Formula & Symmetry & Method & Cell volume per atom [A^3/atom] \\
\hline
tetragonal MoNiTi2 & P4/mmm, no. 123 & MACE-MPA-0 (machine-learned potential) & 14.8 \\
orthorhombic Mo2SSe3 & Pmn2_1, no. 31 & r2SCAN+D3(BJ) & 19.8 \\